| Compound | Space group | System | Method | Remark | Surface energy [J/m²] |
|---|---|---|---|---|---|
| ScFeC | P42/mmc | (101) surface | r²SCAN | - | 1.8 |
| TiP<sub>2</sub>S<sub>6</sub>(110) | Fdd2, no. 43 | - | r²SCAN | - | 0.2 |
| Fe2MnGe | P4/mmm | (111) surface | r²SCAN | - | 1.8 |
| IrRe(100) | Pmma, no. 51 | - | r²SCAN | - | 3.1 |
| KCo2N2 | I4/mcm | (001) surface, no spin | PBEsol | - | 0.3 |
| CuNiV<sub>2</sub>Si<sub>2</sub>(021) | Pmn2<sub>1</sub>, no. 31 | - | r²SCAN | - | 2.4 |
| Ti<sub>2</sub>MgSe<sub>3</sub>(10-11) | P6<sub>3</sub>/mmc, no. 194 | - | r²SCAN | perhaps lowered by a distortion | 0.7 |
| RuFe(02-21) | R-3m, no. 166 | - | r²SCAN | - | 2.5 |
| SnInV<sub>4</sub>Nb<sub>2</sub>(103) | P4/mmm, no. 123 | - | PBEsol | - | 2.2 |
| Ra2Ba4Au3Sb3 | P-3m1 | (01-12) surface | r²SCAN+rVV10 | - | 0.6 |
| MnFeTe2 | Pmma | (110) surface | r²SCAN+rVV10 | - | 0.5 |
| MoBO3 | R-3c | (10-17) face | r²SCAN+U | - | 1.5 |
| Ag4TeO5 | C2/c | (20-1) surface | r²SCAN | may be polar | 0.6 |
| As<sub>2</sub>O<sub>3</sub>(101) | P2<sub>1</sub>, no. 4 | - | r²SCAN+rVV10 | - | 0.5 |
| MgBa<sub>2</sub>O<sub>3</sub>(010) | C2/c, no. 15 | - | r²SCAN | - | 0.6 |
| Pd<sub>15</sub>P<sub>2</sub>(11-20) | R-3, no. 148 | - | r²SCAN | - | 1.5 |
| FeMn<sub>3</sub>B<sub>2</sub>(100) | Fmm2, no. 42 | - | r²SCAN | - | 2.9 |
| In<sub>2</sub>TeS<sub>2</sub>(211) | I4<sub>1</sub>md, no. 109 | - | r²SCAN+rVV10 | may be polar | 0.6 |
| Mo3Mn | P4/mmm | (114) surface | r²SCAN | - | 2.8 |
| B<sub>4</sub>C(021) | Cm, no. 8 | - | r²SCAN | may be polar | 3.4 |
| BeWN2 | P63mc | (0001) surface | r²SCAN | may be polar | 2.7 |
| AlSi<sub>5</sub>B<sub>23</sub>(-111) | P1, no. 1 | - | r²SCAN+rVV10 | may be polar | 2.5 |
| K4MnCl6 | R-3c | (10-11) surface | r²SCAN+U+rVV10 | - | 0.3 |
| Al<sub>2</sub>Ga<sub>2</sub>W<sub>2</sub>Si(401) | C2/m, no. 12 | - | r²SCAN | - | 1.8 |
| Al<sub>2</sub>GaScO<sub>6</sub>(011) | Pna2<sub>1</sub>, no. 33 | - | r²SCAN | - | 1.4 |
| AgCu2AsS4 | Pmn21 | (010) surface | r²SCAN | - | 0.2 |
| SrO2 | P63/mmc | (20-21) surface | r²SCAN | perhaps lowered by a distortion | 0.3 |
| Ba<sub>8</sub>Na<sub>4</sub>IBr<sub>3</sub>O<sub>24</sub>(211) | Pm-3m, no. 221 | - | r²SCAN | - | 1.1 |
| IrMgY<sub>4</sub>Si<sub>2</sub>(211) | I4/mcm, no. 140 | - | r²SCAN | - | 1.1 |
| BaSbTe3 | P212121 | (102) surface | r²SCAN | perhaps lowered by a distortion | 0.3 |
| Ni<sub>4</sub>MnSc(210) | F-43m, no. 216 | - | r²SCAN | - | 2.2 |
| K2CuBi | Cmcm | (100) surface | r²SCAN | - | 0.2 |